Simulation summary

r²SCAN-D4//ωB97X-D3(BJ) run on gas-phase EI fragmentation RuH2(PF3)4 + e⁻ → [RuH(PF3)4]⁺ + H + 2e⁻ (remark: not checked against measurements) finished: 0 K thermochemical threshold energy = 10.41 eV
r²SCAN with HSE06 band edges run on beta-Si3N4, Li interstitial (remark: a lower state may be missing; a further charge may be stable) finished: most positive stable charge = 1 e, lowest stable defect charge state = 0.00 e
optB88-vdW on rev-vdW-DF2 geometries run on bare monoclinic HfO2(-111), ordered monolayer of the carboxylic acid C7H6O2 (R-COOH → RCOO* + H*, R = phenyl, H* on a surface anion) (remark: this kind of calculation missed its lab check) finished: grafting density that minimizes the energy per molecule (candidates 2.29 and 4.58) = 2.29 molecules/nm²
optB88-vdW//rev-vdW-DF2 run on AlH(CH3)2Cl* dissociation to AlH(CH3)Cl* + CH3* on Al3Ta(110)-Al (remark: the same calculation in rev-vdW-DF2 missed its lab check) finished: Ea from the adsorbed reactant = 0.75 eV
r²SCAN-D4//ωB97X-D3(BJ) run on the gas-phase ion-pair formation e⁻ + InO → In⁺ + O⁻ + e⁻ (remark: not checked against measurements) finished: 0 K thermochemical threshold energy = 7.90 eV
rev-vdW-DF2 run on adsorbed CH3C(CH)OH on Si-terminated CoSi2(111) finished: minimum bond length from adsorbed-species carbon to surface silicon = 1.86 Å, minimum bond length from adsorbed-species carbon to surface cobalt = 2.20 Å, r_max(C–H), adsorbate-internal bonds = 1.10 Å, longest intra-adsorbate C-C bond length = 1.49 Å, C–O bond distance in the adsorbate = 1.33 Å, O–H bond distance in the adsorbate = 1.00 Å
HSE06 + Boltzmann transport with a constant mean free path run on magnesium iridium silicide MgIr3Si7 (R-3c, #167), geometry optimized at the r²SCAN level (remark: the same calculation in r2SCAN missed its lab check) finished: apparent charge-carrier density from the modulus of the mean Hall constant at 295 K = 0.845 ×10²² cm⁻³, 295 K Hall mobility per nm of MFP = 2.73 cm²/(V s)
r²SCAN+rVV10//rev-vdW-DF2 run on surface step Al(C2H5)2* + ScBr3* → Al(C2H5)2Br* + ScBr2* on the Al/Sc-terminated (111) face of Al3Sc (remark: this method puts whole depositions too far uphill) finished: reaction energy for separately adsorbed reactants and products = 0.88 eV
r²SCAN+rVV10 run on PbTiO3 crystallized in a perovskite lattice, epitaxial (001) film, -3% in-plane biaxial strain, P4mm symmetry, axes apc ≤ bpc (remark: this method missed its lab check; functionals give different forms of the perovskite cell; the cell is polar, so this may be a frozen ferroelectric's response; r2SCAN+rVV10 missed a lab check of how strain shifts anatase's soft mode) finished: a-axis soft-mode frequency = 96 cm⁻¹, b-axis soft-mode frequency = 96 cm⁻¹, soft TO mode frequency for E ∥ c = 158 cm⁻¹, soft-mode fraction of the ionic dielectric constant along a = 0.56, soft-mode fraction of the ionic dielectric constant along b = 0.56, soft-mode fraction of the ionic dielectric tensor component ε_ion,cc = 0.60
ωB97M-V//ωB97X-D3(BJ) run on gaseous Ta(OMe)2⁺, triplet, cation of: dimethoxotantalum (remark: the singlet is spin-contaminated, so the true gap may differ much; a ground state's spin is unsure) finished: triplet-to-singlet electronic energy change = -0.07 eV
r²SCAN+rVV10 run on densified amorphous SiO2, one CO2 molecule, at one cell's bottleneck, in a ring of 9 Si and 9 O atoms, centred 1.87 Å from the nearest atom of the undisturbed glass, closest contact O to O 2.25 Å, at the transition state (remark: the glass is a bond-switching model) finished: highest harmonic normal-mode frequency of the gas species with the glass network fixed = 2450 cm⁻¹, harmonic vibrational frequency of the guest's 2nd highest mode with the glass atoms frozen = 1380 cm⁻¹, 3rd highest harmonic vibrational wavenumber of the guest in the rigid glass = 620 cm⁻¹, ω_harm of the guest (4th highest mode, fixed host) = 560 cm⁻¹, ω_harm of the guest (5th highest mode, fixed host) = 360 cm⁻¹, ω_harm of the guest (6th highest mode, fixed host) = 280 cm⁻¹
r²SCAN+rVV10 run on SiO2 glass with six Si atoms per OH group (represented by Si36O75H6), one CO molecule, guest stationary in the most stable position of one cell, its centre 3 Å from the nearest atom of the empty glass, nearest guest–host pair O–O at 3.06 Å (remark: the glass is a bond-switching model) finished: highest harmonic normal-mode frequency of the gas species with the glass network fixed = 2170 cm⁻¹, harmonic vibrational frequency of the guest's 2nd highest mode with the glass atoms frozen = 150 cm⁻¹, 3rd highest harmonic vibrational wavenumber of the guest in the rigid glass = 110 cm⁻¹, ω_harm of the guest (4th highest mode, fixed host) = 90 cm⁻¹, ω_harm of the guest (5th highest mode, fixed host) = 70 cm⁻¹, ω_harm of the guest (6th highest mode, fixed host) = 60 cm⁻¹
rev-vdW-DF2 run on one Ir adatom on O/Mo(110) (θ_O = 0.5 ML, 2×1 order, O in threefold hollows) (remark: the same calculation in r2SCAN+rVV10 missed its lab check on barriers; the adatom is metastable, as it's lower once it enters or rearranges the surface) finished: lowest-barrier direction's hop activation energy = 1.004 eV, hopping diffusion barrier E_hop along the next-easiest direction after the easiest = 1.591 eV
HSE06 (relaxed in HSE06) run on self-trapped holes (a peroxide at charge +2) in amorphous In-Ga-Zn oxide (In:Ga:Zn = 1:4:1), on atoms within a few Å of an O site at the top of the valence band, originally bonded to Ga at 1.84 Å, Zn at 2.04 Å, Ga at 2.18 Å, In at 2.27 Å (remark: a learned potential made the glass; not checked against measurements, and a related check on crystals missed; one site in one model; includes a lasting rearrangement of the glass) finished: effective Hubbard correlation energy U of the defect = -0.27 eV
r²SCAN+rVV10 run on iron cluster (n = 4) on a bare TiN(100) substrate, lowest-energy flat-lying configuration (remark: its magnetic state differs between methods) finished: minimum intra-cluster Fe-Fe bond length = 2.38 Å, d_min to surface N = 1.92 Å, net Bader charge of the cluster = 0.21 e, ms of the cluster (Hirshfeld, net) = 13.2 μB, energy to detach the cluster from the support with its shape held frozen (positive if bound) = 7.12 eV
r²SCAN+rVV10 run on 6-atom Ti nucleus on a substrate-free MoS2 monolayer with one S vacancy for every 16 top S sites, lowest-energy flat-lying configuration (remark: the flat form isn't level) finished: minimum intra-cluster Ti-Ti bond length = 2.46 Å, d_min to surface S = 2.28 Å, net Bader charge of the cluster = 4.65 e, ms of the cluster (Hirshfeld, net) = 1.7 μB, energy to detach the cluster from the support with its shape held frozen (positive if bound) = 13.66 eV
PBE0-D3(BJ) run on gas-phase reaction Cu(hfac)2(NCMe) → Cu(hfac)2 + MeCN, NCMe: acetonitrile, hfac: hexafluoroacetylacetonato (remark: this method missed its lab check) finished: enthalpy of bond dissociation at 298 K = 41.3 kJ mol⁻¹, molar reaction entropy Δ_rS_m at 298 K and 1 bar = 132 J/(mol K)
HSE06 on r²SCAN+rVV10 geometries run on unsupported 3-cation-layer (111) slab cleaved from ferroelectric o-ZrO2 (Pca21), c as the polar axis, uptake of 4 H2O per surface in a 46 Å² cell (remark: this method missed its lab check; some molecules are loosely bound and turn easily; sensitive to the arrangement of H; the k-mesh can miss a band edge) finished: ionisation potential from the bulk valence band maximum at the positively polarised face = 6.28 eV, ionization energy from the bulk VBM at the negative polar surface = 6.87 eV
DFT-PBEsol run on S at the Σ9 (111)/(-1-15)[1-10] asymmetric tilt grain boundary in fcc Cu, with 1.0 solute atoms per square nanometre (remark: the same calculation in r2SCAN missed its lab check; a lower structure may exist) finished: solute segregation energy from its most stable site in bulk Cu to the most favourable segregation site (negative for exothermic segregation) = -0.59 eV
harmonic transition-state theory on rev-vdW-DF2 run on the reaction Ir(C2H4)2(Cp)* → Ir(C2H4)(Cp)* + C2H4* on Al/Ir-terminated IrAl(110) (remark: this method missed its lab check on barriers; only an estimate, as no saddle converged) finished: log10 of the forward rate coefficient in s⁻¹ at 200 °C = -6.1, log10 of the forward rate coefficient in s⁻¹ at 300 °C = -2.5, log10 of the forward rate coefficient in s⁻¹ at 400 °C = 0.0, lg(k_rev/s⁻¹) at 300 °C, site-normalised, unit coverages = -21.8, common logarithm of the reaction probability per molecule striking the surface from the gas at 300 °C = -14.7
ωB97M-V//ωB97X-D3(BJ) run on dissociative (e,2e) reaction of gas-phase PHF leading to neutral PF and the H⁺ ion (remark: not checked against measurements) finished: 0 K thermochemical threshold energy = 16.57 eV
r²SCAN+rVV10 run on Si28B6P4O75 glass (a borophosphosilicate with Si, B and P in the atomic proportions 14:3:2), reaction Si-O + NH3 → Si-NH2 + H-O of one molecule with one Si-O bond, attack at Si in 4-fold O coordination, leaving O attached to 1 P and 1 Si with a bond angle of 123°, at one 1.66 Å bond selected for a low-energy TS (remark: barely checked against measurements; the glass is a bond-switching model; other bonds change too; probably about 0.2 eV too low, to judge by coupled cluster on molecules) finished: barrier height from the molecule's lowest-energy configuration adjacent to the bond = 0.82 eV
r²SCAN ΔSCF on r²SCAN+rVV10 geometries run on Ru(0001)-(1×1)-H with H in all fcc hollows, N atom (bonded to 2 C) of intact adsorbed 1,2,4-triazole, surface coverage 0.99 nm⁻² (remark: not checked against measurements) finished: initial-state part of the N 1s shift (relative to N bonded to 2 C in gaseous triazole, after adding the adsorbate-free surface's work function) = 1.12 eV
HISS run on oxygen vacancy (V_O) in amorphous InGaZnO4 quenched at 270 K/ps, site mean (remark: a learned potential made the glass; not checked against measurements) finished: lowest single-step vacancy migration energy, charge state +2 = 0.70 eV
ωB97M-V//ωB97X-D3(BJ) run on gas-phase dissociation Zn(NHMe)⁺ → Zn + NHMe⁺ (rearranged) (remark: not checked against measurements; a ground state's spin is unsure; the ion is at best metastable) finished: D(0 K) = -1.17 eV
rev-vdW-DF2//r²SCAN+rVV10 run on otherwise hydrogen-terminated Si(001) 2x1 surface, reaction Si3H8(g) → Si2H5* + SiH3* (dissociative adsorption) at neighbouring atoms of two dimers in one row (bare Ge and bare Ge), periodic surface cell, 2.36 nm² (remark: not checked against measurements) finished: adsorption energy before reaction, E(adsorbed) − E(separated) = -0.70 eV, overall reaction energy, from the separated reactants to the product = -2.28 eV
r²SCAN-D4//PBE0-D3(BJ) run on the gas-phase reaction PF5 → PF4 + F finished: enthalpy of bond dissociation at 298 K = 526.9 kJ mol⁻¹
DFT-HSE06 run on Si dangling bond (Si_3≡Si•) with added F near the SiO2/Si(001) interface, z = 0.8 Å into Si, with z = 0 at interface 2 (remark: one site in one model) finished: net spin magnetic moment in charge state 0 = 0.00 μB, closest-neighbor bond length of the F atom, to Si, charge state 0 = 1.606 Å, IAO partial charge on F (charge state 0) = -0.53 e
r²SCAN+rVV10 run on t-Hf0.5Zr0.5O2 (001) slab in vacuum (P42/nmc, 6 cation layers), indexed using lattice parameters 3.6, 3.6 and 5.2 Å, Hf planes alternating with Zr planes, 1 additional peroxidic O per 26 Å² on each of the two surfaces (remark: not checked against measurements; the k-mesh can miss a band edge) finished: E_vac − E_VBM averaged over both surfaces = 7.35 eV, mean of the top- and bottom-surface EAs = 3.30 eV, theoretical band gap Eg (counting any surface states) = 4.05 eV
r²SCAN-D4/SMD//B3LYP-D4 with no outer waters and a literature proton hydration energy run on protolysis of C3H5O3⁻ in water (C3H5O3⁻ ⇌ C3H4O3²⁻ + H⁺), ligand, in any protonation state: L-lactate (remark: the same calculation in ωB97M-V/SMD missed its lab check; the method's mean absolute error on like measurements is 3.4 log units) finished: dissociation constant (pKa, 25 °C) = 27.8
DFT-r2SCAN run on alpha-Al2O3 (R-3c), Ti on Al's site (remark: this charge state isn't settled) finished: closest titanium–oxygen distance, charge state 0 = 1.92 Å, off-center displacement of Ti (charge state 0) = 0.06 Å, closest titanium–oxygen distance, charge state -1 = 2.03 Å, off-center displacement of Ti (charge state -1) = 0.09 Å
r²SCAN+rVV10 run on BaSnO3 crystallized in a perovskite lattice, (111) film at 0% biaxial strain, space group Pm-3m (remark: not checked against measurements) finished: ΔE_strain relative to the unstrained structure = 0.0 meV per formula unit, mean in-plane stress (positive for tension) = 0.0 GPa